Simulation summary

Formula	Space group	Theory	Remark	Energy difference ΔE with respect to the P4mm ordered configuration [meV per atom]
Sr$_{2}$Ag$_{2}$SeTeF$_{2}$	Cm	rev-vdW-DF2	doubtful: it includes the strain energy of another functional's geometry	2.213
Na2Bi2O2SSe	Cm	DFT-HSE06	doubtful: it includes the strain energy of another functional's geometry	-2.491
Cs$_{2}$Ca$_{2}$PAs	P2$_{1}$/m	BEEF-vdW	doubtful: it includes the strain energy of another functional's geometry	-0.741